DFT results

r2SCAN gives a (20-1)-oriented RbKSiO3 surface in C2/m an E_surf of 0.38 J/m².